{"compound": "ordered Mg₀.₇₅Cd₀.₂₅S", "space_group": "P4̄3m", "system": "elements: metals", "method": "HSE06", "lowest antisite pair formation energy [eV]": 0.01}
{"compound": "MgSb₂O₆", "space_group": "P4₂/mnm", "system": "elements: metals", "method": "HSE06", "lowest antisite pair formation energy [eV]": 2.40}